Crystal; Case; Method; Remark; Energy of the segregated solute minus that of the solute on a substitutional site in bulk NiSi2 [eV]
As substituting for Si at the coincidence interface of Si-terminated NiSi2(111) with Ta-terminated WC-type TaN(0001); substituting on the most open Si site, one solute atom per 0.88 nm², matched at 7:12 surface cells, rotated by 10.9°, TaN strained by -1% and -1%; r²SCAN; "not checked against measurements; an idealized interface, with no sites tried inside the TaN"; -0.45